{"formula": "actinium ruthenium cobalt oxide AcRuCoO6", "sg": "P312, trigonal", "xc": "PBEsol", "net moment [μB per atom]": 0.21}
{"formula": "beta-cobalt tetraborate", "case": "ferromagnetic (001) sheets with alternating magnetization", "xc": "r2SCAN", "net moment [μB per atom]": 0.00}
{"formula": "LaFeO3 (lanthanum ferrite)", "sg": "P4/mbm, tetragonal", "experiment": "LaFeO3 (orthorhombic perovskite, Pnma): saturation moment per atom = 0.0088 μB (single crystal, in a saturating field, weak ferromagnetic moment of canted antiferromagnet, bulk)", "xc": "HISS", "net moment [μB per atom]": 1.00}
{"formula": "Fe-Mn-Pd compound Fe5MnPd4", "sg": "Cmmm, orthorhombic", "xc": "PBEsol", "net moment [μB per atom]": 1.87}
{"formula": "Rh-Ni compound Rh5Ni3", "sg": "I-4m2, tetragonal", "xc": "HSE06", "net moment [μB per atom]": 0.96}
{"formula": "Ta-Fe-Ga compound TaFe6Ga", "sg": "P4/mmm, tetragonal", "case": "+1.5% [001] uniaxial strain", "xc": "PBEsol", "net moment [μB per atom]": 1.42}
{"formula": "Mn2FeNi9", "sg": "P-3m1", "xc": "r2SCAN+rVV10", "net moment [μB per atom]": 1.37}
{"formula": "Ru5Co2", "sg": "C2/m", "case": "spins 120° spiral", "xc": "PBEsol", "net moment [μB per atom]": 0.00}
{"formula": "iron palladium boride FePd3B4", "sg": "Pmm2, orthorhombic", "xc": "TM", "net moment [μB per atom]": 0.19}
{"formula": "Na6CrFeSi2C2O14", "sg": "Pm, monoclinic", "xc": "MN12-SX", "remark": "not the ground state", "net moment [μB per atom]": 0.31}
{"formula": "Co3Pt2PdNi2", "sg": "Pmmm", "case": "+1.2% uniaxial strain along [001]", "xc": "rSCAN", "net moment [μB per atom]": 1.10}
{"formula": "sodium indium nickel fluoride Na2InNiF8", "sg": "P2/m, monoclinic", "xc": "LDA", "net moment [μB per atom]": 0.08}
{"formula": "Mo2Zr2S5Te3", "sg": "P3m1", "case": "on the lattice of Mo2W2S5Te3", "xc": "HISS", "net moment [μB per atom]": 0.07}
{"formula": "FeGe2 (iron digermanide)", "sg": "I4/mcm, tetragonal", "case": "shear strain of +3% between the [110] and [001] directions", "xc": "AM05+SOC", "net moment [μB per atom]": 0.36}
{"formula": "Zr-Fe-In compound Zr2FeIn", "sg": "P4/mmm, tetragonal", "xc": "PBEsol+SOC", "net moment [μB per atom]": 0.17}
{"formula": "Fe7Co2", "sg": "P-3m1", "case": "+0.5% biaxial strain in the (0001) plane", "xc": "r2SCAN", "net moment [μB per atom]": 2.43}